Computed values

According to DFT-r2SCAN, Cu6AgGa [P-6m2] has an interband ε2 (0.5 eV) of 58, an interband ε2 (0.75 eV) of 39, an interband ε2 (1 eV) of 30, an interband ε2 (1.25 eV) of 33, an interband ε2 (1.5 eV) of 24 and an interband ε2 (2 eV) of 8.5. According to DFT-r2SCAN, CuPd4Se8 [R-3m] has an interband ε2 (0.5 eV) of 34, an interband ε2 (0.75 eV) of 31, an interband ε2 (1 eV) of 16, an interband ε2 (1.25 eV) of 29, an interband ε2 (1.5 eV) of 34 and an interband ε2 (2 eV) of 21.